Simulation summary

We ran r2SCAN on Fe5CoPd3Pt (space group No. 25) and found that its average distance from Pd to its 12 nearest neighbors is 2.682 Å.

When NiPd3Au3Al (space group No. 15) is calculated with r2SCAN, the average distance from Pd to its 12 nearest neighbors is 2.787 Å and the average distance from Ni to its 12 nearest neighbors is 2.778 Å.

When MoWPd2Pt2 (space group Pmm2) is calculated with r2SCAN, the average distance from Pd to its 12 nearest neighbors is 2.773 Å.

We ran r2SCAN on Cu4Pd2AuSn (space group Amm2) and found that its average distance from Pd to its 12 nearest neighbors is 2.723 Å.

We ran PBEsol on Fe2Co3Pd2 (space group No. 12) and found that its average distance from Pd to its 12 nearest neighbors is 2.592 Å.

When Co6Pd2Ni (space group No. 12) is calculated with PBEsol, the average distance from Pd to its 12 nearest neighbors is 2.565 Å.

When Nb2Pd2Pt (space group No. 63) is calculated with r2SCAN, the average distance from Pd to its 12 nearest neighbors is 2.835 Å.

We ran r2SCAN on Ni4Pd2InSn (space group No. 38) and found that its average distance from Pd to its 12 nearest neighbors is 2.696 Å.

We ran PBEsol on Ni3Pd2Ag3 (space group C2) and found that its average distance from Pd to its 12 nearest neighbors is 2.694 Å and its average distance from Ni to its 12 nearest neighbors is 2.688 Å.

We ran r2SCAN on Cu5Pd3Sn3 (space group No. 8) and found that its average distance from Pd to its 12 nearest neighbors is 2.778 Å and its average distance from Cu to its 12 nearest neighbors is 2.767 Å.

We ran PBEsol on Mg2AgPd3Zn2 (space group No. 69) and found that its average distance from Pd to its 12 nearest neighbors is 2.771 Å.

When WPd5Pt3 (space group No. 44) is calculated with r2SCAN, the average distance from Pd to its 12 nearest neighbors is 2.780 Å.

When Pd2Pt3Te (space group C2/m) is calculated with PBEsol, the average distance from Pd to its 12 nearest neighbors is 2.872 Å and the average distance from Pt to its 12 nearest neighbors is 2.874 Å.